With r2SCAN meta-GGA, we obtain for NaCuZrS3 (Cmcm, #63) an enthalpy of formation of -1.41 eV/atom.
Calculations on Fr2SrV4O12 (P4/mmm, #123) with r2SCAN+U yield an enthalpy of formation of -2.56 eV/atom.
With r2SCAN meta-GGA, we obtain for Na2Pd3O4 (Immm) an enthalpy of formation of -0.99 eV/atom.
Calculations on TlGdS2 (R-3m, #166) with r2SCAN+rVV10 yield an enthalpy of formation of -1.69 eV/atom.